We ran r2SCAN on r2SCAN+rVV10 geometries on an O atom (in C3H6O; bonded to C, and to Si of the surface) of reacted acetone (turned into C4H9O (with CH3 from the slab, on Si)) on am-SiO<sub>2</sub> with a surface concentration of 4.1 Si-CH<sub>3</sub> moieties per nm² (at a coverage of 0.69/nm²) (remark: one small patch, and a learned potential made the glass; other products may be lower) and found that its initial-state Bader charge of O (no core hole) is -1.39 e, its Bader charge on core-ionised O, counting the hole's positive charge is -0.79 e and its core-hole-induced increase in the adsorbate's Bader electron count (overestimates CT) is 0.32.